When HfTiSe2Te2 (P2/m) is calculated with rVV10, the density of states within about 0.2 eV of the Fermi energy is 0.314 states/eV per atom.